Computed values

Within r2SCAN molecular dynamics, the recoil ejection of Si(OH) from the surface of rearranged form of amorphous SiO2 with OH (kick along the outward normal to the group Si(OH) as a whole, which has 3 Si-O bonds to the surface and whose Si lies 1.69 Å below the highest atom, 1.45 nm² cell at 0 K, one trajectory after a recoil of 25.65 eV) (remark: a learned potential made the glass) is found to have a magnetisation integrated within the Si(OH) group's atomic spheres at t = 5.13 fs of 0.00 μ_B, a magnetisation integrated within the Si(OH) group's atomic spheres at t = 10.38 fs of 0.00 μ_B, a magnetisation integrated within the Si(OH) group's atomic spheres at t = 17.06 fs of 0.33 μ_B, a magnetisation integrated within the Si(OH) group's atomic spheres at t = 24.55 fs of 0.37 μ_B, a magnetisation integrated within the Si(OH) group's atomic spheres at t = 33.16 fs of 0.14 μ_B and a magnetisation integrated within the Si(OH) group's atomic spheres at t = 43.54 fs of 0.01 μ_B.